Calculated properties

r2SCAN gives an O atom (bonded to 1 In, 1 Ga and 1 Zn; 3.46 Å from the defect) at interstitial H (charge -1; as a hydroxyl; nearest metals Zn at 2.4 Å, Ga at 2.6 Å, In at 2.6 Å, In at 2.9 Å and Zn at 3.2 Å) in non-crystalline InGaZnO4 (remark: such values missed their lab check; a learned potential made the glass; it may ionize in a larger cell; metals trap two of the electrons, and in HSE06 such forms are almost never as stable as charge +1; includes a lasting rearrangement of the glass) a ¹⁷O NMR quadrupolar coupling parameter C_Q of 5.66 MHz and a quadrupole asymmetry parameter η of 0.23.